First-principles data

According to r²SCAN ΔSCF on r²SCAN+rVV10 geometries, a surface Zr atom (bonded to 6 O, and to O of the adsorbate; 1.6 Å below the adsorbate-free surface's top heavy atom) beside intact adsorbed MeCHO on hydroxylated monoclinic ZrO2(-111) surface (4.5 bridging OH/nm²) (surface concentration Γ = 0.75 nm⁻²) (remark: its lab check passed, but had no case like this; its calibration, in a metal, may not carry over; a bond of the surface opens; less sure for a transition metal in a compound) has a Zr 3d5/2 BE (vs. E_vac of the adsorbate-free surface, one-point calibration to experiment) of 186.06 eV.